Calculated properties

| compound | case | functional | remark | QCC C_Q for In-115 [MHz] | asymmetry ηQ of the quadrupole coupling tensor |
|---|---|---|---|---|---|
| amorphous In-Zn oxide (In:Zn = 5:1) | In atom (with a share of the trapped electrons; neighbours O at 2.10, 2.19 and 2.26 Å; nearest metal In at 3.26 Å; 1.86 Å from the defect) at an O vacancy (charge 0; the missing O was bonded to 4 In; nearest metals In at 1.9 Å, In at 2.3 Å, In at 2.5 Å, In at 2.7 Å and Zn at 3.1 Å) | LAK on r2SCAN geometries | such values missed their lab check, which had only other elements; a learned potential made the glass; it may ionize in a larger cell | -275 | 0.30 |